DFT results

With optB88-vdW//rev-vdW-DF2, we obtain for CHC* on Ir(100) (remark: the same calculation in rev-vdW-DF2 missed its lab check) a formation energy (against CH4(g) and H2(g)) of 1.74 eV.